Computed values

barium zinc fluoride in Cmc2$_1$
functional: r2SCAN
constant-volume specific heat capacity at 298 K: 0.482 J g⁻¹ K⁻¹

wolframite indium orthoniobate, absolute temperature 300 K
functional: r2SCAN
median mean free path of heat-carrying phonons: 38 nm
median heat-carrier speed: 3.1 km s⁻¹
median lifetime of heat-carrying phonons: 11 ps

ScSeS in C2/m, holes
functional: r²SCAN + SOC
remark: The undoped crystal's own electrons and holes change the coefficient by 10 μV/K or more up to 10¹⁹ per cm³ at 600 K and up to 10²⁰ at 900 K, and the second set's often at heavier doping and lower temperature too. Those values hang on the gap, and on giving electrons and holes the same relaxation time. r2SCAN usually makes a gap too narrow. HSE06 gives these bands a gap of 0.89 eV
Seebeck coefficient (1e+18 cm⁻³ doping, 900 K): 9 μV/K
Seebeck coefficient (1e+19 cm⁻³ doping, 900 K): 87 μV/K
Seebeck coefficient (1e+20 cm⁻³ doping, 900 K): 302 μV/K
Seebeck coefficient (1e+21 cm⁻³ doping, 900 K): 160 μV/K

ZnPdO$_3$ in R$\bar{3}$
functional: r2SCAN
centroid of the Zn-projected phonon DOS: 171 cm-1
centroid of the Pd-projected phonon DOS: 267 cm-1
centroid of the O-projected phonon DOS: 468 cm-1